{"compound": "interstitial O near the interface of amorphous Al2O3 on amorphous SiO2", "system": "2.6 Å into the amorphous Al2O3 from interface 1, bonded to 1 Al + 1 Si at charge +1, bonded to 1 Al + 1 Si at charge -2", "method": "HISS", "remark": "one site in one model; a metastable level in HSE06; includes a wider rearrangement of the stack; the defect moves or rebonds away from this site; not converged with the cell's size; its depth differs with its charge; the same calculation in HSE06 missed its lab check", "transition level above valence band of amorphous Al2O3 (0/-1) [eV]": 1.55}